First-principles data

solid Pd(C8H8F6NO2)2 (C8H8F6NO2 has SMILES COCCN=C(C=C([O-])C(F)(F)F)C(F)(F)F), crystalline molecular solid, P-1, 2 formula units per primitive unit cell, crystallographic disorder removed in the model by rev-vdW-DF2 -> mean Pd-O bond length 1.995 angstrom, mean Pd-N bond length 2.052 angstrom, shortest intermolecular carbon–hydrogen contact distance 2.73 angstrom, shortest intermolecular fluorine–hydrogen contact distance 2.46 angstrom, shortest intermolecular hydrogen–hydrogen contact distance 2.22 angstrom, shortest intermolecular palladium–carbon contact distance 3.41 angstrom